DFT results

r²SCAN+rVV10 gives the MgF2 (110)/cubic CdS (110) interface an interfacial work of separation of 0.320 J m⁻², a shortest interatomic distance across the interface of 2.34 Å and an interface dipole potential of 0.111 eV.
r²SCAN+rVV10 gives P63/mmc C(0001) on Pnma FeB(110) an interfacial work of separation of 0.452 J m⁻², a shortest interatomic distance across the interface of 3.02 Å and a work function of C minus that of FeB of -0.698 eV.
r²SCAN+rVV10 gives the VTc (111)/BaMoO4 (101) interface (remark: this method failed a lab check: work of separation) an interfacial work of separation of 1.48 J m⁻².
r²SCAN+rVV10 predicts that the Cr (100)/LaMg2 (100) interface has an interfacial work of separation of 1.91 J m⁻², a shortest interatomic distance across the interface of 2.64 Å and a work function of Cr minus that of LaMg2 of 0.850 eV.
r²SCAN with HSE06 band edges gives MoSi2 on Ge (110) an electron injection barrier of 0.554 eV and a hole injection barrier of 0.0990 eV.
r²SCAN+rVV10 predicts that Pnnm FeSe2(001) on P63/mmc WSe2(0001) has an interfacial work of separation of 0.329 J m⁻², a shortest interatomic distance across the interface of 3.39 Å and an interface dipole potential of 0.110 eV.
r²SCAN+rVV10 gives the Al (111)/Rb2S (111) interface a shortest interatomic distance across the interface of 2.45 Å and an interface dipole potential of 3.70 eV.
r²SCAN+rVV10 with HSE06 band edges gives Fm-3m CaO(100) on F-43m CdSe(110) a valence band offset E_v(CaO) − E_v(CdSe) of -0.645 eV and a conduction band offset E_c(CaO) − E_c(CdSe) of 3.28 eV.
HSE06+SOC predicts that the interface of In0.5625Ga0.4375As0.25P0.75 with In0.4375Al0.1875Ga0.375As, pseudomorphic on GaAs(001) has a conduction band offset E_c(In0.4375Al0.1875Ga0.375As) − E_c(In0.5625Ga0.4375As0.25P0.75) of -0.129 eV, a valence band offset E_v(In0.5625Ga0.4375As0.25P0.75) − E_v(In0.4375Al0.1875Ga0.375As) of -0.322 eV, a calculated energy gap of In0.5625Ga0.4375As0.25P0.75 of 1.52 eV and a calculated energy gap of In0.4375Al0.1875Ga0.375As of 1.07 eV.
r²SCAN+rVV10 gives P63/mmc Ta2AlC(0001) on I-4 ZnGa2Se4(100) a shortest interatomic distance across the interface of 2.50 Å and an interface dipole potential of -0.846 eV.
r²SCAN+rVV10 gives the BaCl2 (001)/BaSi2O5 (100) interface an interfacial work of separation of 0.838 J m⁻², a shortest interatomic distance across the interface of 2.66 Å and an interface dipole potential of 1.26 eV.
HSE06 with r²SCAN's spin-orbit shift gives the HgI2/antimonene vdW heterojunction a calculated energy gap of antimonene of 1.47 eV and a calculated energy gap of HgI2 of 2.56 eV.
r²SCAN+rVV10 predicts that the WSe2 (0001)/cubic CdS (110) interface has an interfacial work of separation of 0.264 J m⁻², a shortest interatomic distance across the interface of 3.41 Å and an interface dipole potential of -0.266 eV.
r²SCAN gives Hf3Si2 in P4/mbm a calculated VBM–CBM gap of 0.00 eV.
r²SCAN+rVV10 predicts that the cubic PbTiO3 (100)/Sb2Se3 (100) interface has an interfacial work of separation of 0.395 J m⁻², a shortest interatomic distance across the interface of 2.70 Å and an interface dipole potential of 0.381 eV.
HSE06+SOC predicts that Al0.0625Ga0.9375Sb/In0.8125Al0.1875As0.6875Sb0.3125 on InAs0.6875Sb0.3125(001) has a conduction band offset E_c(In0.8125Al0.1875As0.6875Sb0.3125) − E_c(Al0.0625Ga0.9375Sb) of -0.468 eV, a valence band offset E_v(Al0.0625Ga0.9375Sb) − E_v(In0.8125Al0.1875As0.6875Sb0.3125) of 0.382 eV, a calculated energy gap of Al0.0625Ga0.9375Sb of 0.397 eV and a calculated energy gap of In0.8125Al0.1875As0.6875Sb0.3125 of 0.311 eV.
r²SCAN+rVV10 with HSE06 band edges predicts that Au (110)/1L-Bi2Se3 (remark: this method failed a lab check: a barrier's change between two contacts, against spectra) has a hole injection barrier of 1.71 eV.
r²SCAN+rVV10 with HSE06 band edges predicts that a La2Si2O7 (100)/CaBr2 (100) heterostructure has a valence band offset E_v(La2Si2O7) − E_v(CaBr2) of -0.529 eV and a conduction band offset E_c(La2Si2O7) − E_c(CaBr2) of 0.534 eV.
r²SCAN+rVV10 predicts that the Hf (0001)/YNi2 (111) interface has an interfacial work of separation of 3.27 J m⁻², a shortest interatomic distance across the interface of 2.52 Å and a work function of Hf minus that of YNi2 of 0.773 eV.
r²SCAN+rVV10 gives the Dy (10-10)/AgInSe2 (101) interface (remark: this method failed a lab check: work of separation) an interfacial work of separation of 2.62 J m⁻².
r²SCAN+rVV10 with HSE06 band edges predicts that a Sr3Ti2O7 (001)/Si (110) heterostructure, lattice match 3 has a valence band offset E_v(Sr3Ti2O7) − E_v(Si) of -3.14 eV and a conduction band offset E_c(Sr3Ti2O7) − E_c(Si) of -0.808 eV.
r²SCAN+rVV10 predicts that bilayer NbSe2Br2 (group 12) has a normal stiffness of 42.6 GPa/nm, an interlayer sliding stiffness of 9.83 GPa/nm and a van der Waals gap (nucleus to nucleus) of 2.25 Å.
r²SCAN+rVV10 with HSE06 band edges gives Al (111)/HfS2 (0001) (remark: this method failed a lab check: a barrier's change between two metals on one substrate) an electron injection barrier of 0.242 eV and a hole injection barrier of 1.60 eV.
r²SCAN+rVV10 with HSE06 band edges predicts that δ-NbN (100)/SiC (100) (F-43m) (remark: this method failed a lab check: a barrier's change between two metals on one substrate) has an electron injection barrier of 1.01 eV and a hole injection barrier of 1.22 eV.